Simulation summary

HfVWC2 in R3m | GGA-PBEsol | electronic density of states near the Fermi level (within about 0.2 eV): 0.318 states/eV per atom | Voigt–Reuss–Hill shear modulus: 155.4 GPa | Young's modulus E in the Hill approximation: 387.2 GPa | c11: 465.3 GPa | c12: 111.0 GPa | c13: 163.2 GPa